Q: What does DFT-r2SCAN give for O vacancy near the amorphous HfO₂/amorphous In₂O₃ interface (z = 1.6 Å into a-In₂O₃ (z = 0 at interface 2), bonding neighbors: 4 In) (remark: one site in one model; shallow levels aren't counted; a nearby site is lower; a lower state of another sort isn't counted; a lower structure may be missing)?
A: The stable charge across the gap of amorphous In2O3 is 2 e.